| Crystal | Symmetry | Method | Density of states N(E) averaged over approximately E_F ± 0.2 eV [states/eV per atom] |
|---|---|---|---|
| Ge2 Hf1 Si2 Ti3 | Pm | r2SCAN+rVV10 | 0.280 |